Computed values

When tetragonal gallium nitride (P42/mnm) is calculated with WC (remark: doubtful: it includes the strain energy of another functional's geometry), the E − EWZ is 58.03 meV per atom.